At the rev-vdW-DF2 level, the band of the Si-O stretch of OH bonded to Si (one mode per cell) at the reacting site after the step O-H* + SiMe3Cl → O-SiMe2Cl* + CH4 on OH-terminated amorphous SiO2 (4.1 OH nm⁻²) (1.5 nm² per periodic cell) (remark: one small patch, and a learned potential made the glass; the product may have lower forms) shows an average interatomic distance in the bonds that stretch of 1.644 Å.